First-principles data

PBEsol+DMFT predicts that PtNi$_2$Ga (space group P4/mmm) has a maximum dynamically screened moment of a d shell in the paramagnetic state of 0.211 Bohr magnetons, a max. instantaneous d moment of 1.026 Bohr magnetons and a mass enhancement m*/m of 1.763. PBEsol+DMFT predicts that 1T-NbTe$_2$ has a maximum dynamically screened moment of a d shell in the paramagnetic state of 0.197 Bohr magnetons, a max. instantaneous d moment of 1.772 Bohr magnetons and a mass enhancement m*/m of 1.144. PBEsol+DMFT gives Y2PdZnAl4 (space group Amm2) a maximum dynamically screened moment of a d shell in the paramagnetic state of 0.010 Bohr magnetons, a max. instantaneous d moment of 0.756 Bohr magnetons and a mass enhancement m*/m of 1.002. PBEsol+DMFT gives Y$_3$Ru$_2$Au (space group P4/mmm) ([100] axis strained uniaxially by -1.5%) a maximum dynamically screened moment of a d shell in the paramagnetic state of 0.027 Bohr magnetons, a max. instantaneous d moment of 1.452 Bohr magnetons and a mass enhancement m*/m of 1.085. PBEsol+DMFT gives YCrF6 (space group R-3) (-3% biaxial strain in the (0001) plane) a maximum dynamically screened moment of a d shell in the paramagnetic state of 2.933 Bohr magnetons and a max. instantaneous d moment of 3.016 Bohr magnetons. PBEsol+DMFT predicts that TiPtGe (space group P$\bar{6}$m2) has a maximum dynamically screened moment of a d shell in the paramagnetic state of 0.152 Bohr magnetons, a max. instantaneous d moment of 1.632 Bohr magnetons and a mass enhancement m*/m of 1.159. PBEsol+DMFT gives Sc$_2$CoIn (space group Cmmm) a maximum dynamically screened moment of a d shell in the paramagnetic state of 0.372 Bohr magnetons, a max. instantaneous d moment of 1.474 Bohr magnetons and a mass enhancement m*/m of 1.490. PBEsol+DMFT gives ordered Hf$_{0.5}$Ti$_{0.5}$SeTe (space group P2/m) a maximum dynamically screened moment of a d shell in the paramagnetic state of 0.098 Bohr magnetons, a max. instantaneous d moment of 1.507 Bohr magnetons and a mass enhancement m*/m of 1.113. PBEsol+DMFT predicts that Fe$_3$GaZn$_2$ (space group P6/mmm) (constrained to the Fe$_3$GaSn$_2$ lattice) has a maximum dynamically screened moment of a d shell in the paramagnetic state of 2.193 Bohr magnetons and a max. instantaneous d moment of 2.551 Bohr magnetons. PBEsol+DMFT predicts that YVIr$_2$Al (space group I$\bar{4}$m2) has a maximum dynamically screened moment of a d shell in the paramagnetic state of 0.474 Bohr magnetons, a max. instantaneous d moment of 1.881 Bohr magnetons and a mass enhancement m*/m of 1.211. PBEsol+DMFT predicts that Nb3Rh (space group Pm-3n) has a maximum dynamically screened moment of a d shell in the paramagnetic state of 0.113 Bohr magnetons, a max. instantaneous d moment of 1.732 Bohr magnetons and a mass enhancement m*/m of 1.125. PBEsol+DMFT predicts that ScSbNi$_2$O$_6$ (space group R3) (remark: not the ground state) has a maximum dynamically screened moment of a d shell in the paramagnetic state of 1.885 Bohr magnetons and a max. instantaneous d moment of 1.920 Bohr magnetons. PBEsol+DMFT predicts that TiGaAl (space group P4/nmm) (constrained to the HfGaAl lattice) has a maximum dynamically screened moment of a d shell in the paramagnetic state of 0.205 Bohr magnetons, a max. instantaneous d moment of 1.669 Bohr magnetons and a mass enhancement m*/m of 1.200. PBEsol+DMFT predicts that Co2NiAl (space group P4/mmm) (-3% uniaxial strain along [110], other dimensions held) has a maximum dynamically screened moment of a d shell in the paramagnetic state of 0.763 Bohr magnetons, a max. instantaneous d moment of 1.557 Bohr magnetons and a mass enhancement m*/m of 2.159. PBEsol+DMFT gives CaNi$_4$O$_8$ (space group R$\bar{3}$m) a maximum dynamically screened moment of a d shell in the paramagnetic state of 1.771 Bohr magnetons and a max. instantaneous d moment of 1.838 Bohr magnetons. PBEsol+DMFT gives Zr$_2$Ti$_4$CuAgN$_2$ (space group I4/mmm) a maximum dynamically screened moment of a d shell in the paramagnetic state of 0.273 Bohr magnetons, a max. instantaneous d moment of 1.612 Bohr magnetons and a mass enhancement m*/m of 1.291. PBEsol+DMFT predicts that Ta$_2$VSiC$_4$ (space group P3m1) has a maximum dynamically screened moment of a d shell in the paramagnetic state of 0.258 Bohr magnetons, a max. instantaneous d moment of 1.733 Bohr magnetons and a mass enhancement m*/m of 1.109. PBEsol+DMFT predicts that V$_2$MnFeRu$_4$ (space group I4/mmm) has a maximum dynamically screened moment of a d shell in the paramagnetic state of 3.298 Bohr magnetons and a max. instantaneous d moment of 3.534 Bohr magnetons. PBEsol+DMFT predicts that AgVO$_3$ (space group R$\bar{3}$c) (constrained to the AgTaO$_3$ lattice) has a maximum dynamically screened moment of a d shell in the paramagnetic state of 0.055 Bohr magnetons and a max. instantaneous d moment of 1.485 Bohr magnetons. PBEsol+DMFT predicts that LiYPdSi (space group F-43m) has a maximum dynamically screened moment of a d shell in the paramagnetic state of 0.000 Bohr magnetons and a max. instantaneous d moment of 0.778 Bohr magnetons. PBEsol+DMFT gives SrPd$_2$SnP (space group I4mm) a maximum dynamically screened moment of a d shell in the paramagnetic state of 0.013 Bohr magnetons, a max. instantaneous d moment of 0.679 Bohr magnetons and a mass enhancement m*/m of 1.012. PBEsol+DMFT gives Ni3Al (space group Fm-3m) a maximum dynamically screened moment of a d shell in the paramagnetic state of 0.182 Bohr magnetons, a max. instantaneous d moment of 1.015 Bohr magnetons and a mass enhancement m*/m of 1.565. PBEsol+DMFT gives W$_2$Co$_6$AlCu$_3$ (space group I4mm) a maximum dynamically screened moment of a d shell in the paramagnetic state of 0.873 Bohr magnetons, a max. instantaneous d moment of 1.576 Bohr magnetons and a mass enhancement m*/m of 2.069. PBEsol+DMFT gives ordered TiI₀.₅Cl₀.₅Br₂ (space group Pm) (using the Zr₂IClBr₄ cell parameters) a maximum dynamically screened moment of a d shell in the paramagnetic state of 0.799 Bohr magnetons, a max. instantaneous d moment of 1.509 Bohr magnetons and a mass enhancement m*/m of 2.085.